GFN1-xTB (tight binding) run on gamma-Si3N4, +0.8% [110] uniaxial strain finished: reciprocal of the direction-averaged inverse hole effective mass = 0.955 m_e, E(ε) − E(0) = 0.817 meV per atom, σ_uniaxial (tensile > 0) = 3.610 GPa
HSE06 run on tetragonal CaTiO3 (space group I4/mcm), shear strain of +0.75% between the [100] and [001] directions finished: calculated lowest direct bandgap = 3.835 eV, E(ε) − E(0) = 0.218 meV per atom, stress in shear = 0.920 GPa [measured: unstrained CaTiO3 (orthorhombic perovskite, Pnma): smallest direct gap 3.5 eV (Gamma-Gamma, approximate)]